Calculated properties

With rev-vdW-DF2, we obtain for the dissociation of adsorbed CH₃CNHCH₃ into adsorbed CH₃CNHCH₂ and H on Ru(0001) (remark: not checked against measurements) a reaction energy at infinite separation of the adsorbed species of -0.10 eV.
With rev-vdW-DF2, we obtain for the dissociation of adsorbed AlF₂ into adsorbed AlF and F on Mo(110) (remark: this method puts whole depositions too far uphill) a reaction energy at infinite separation of the adsorbed species of 0.16 eV.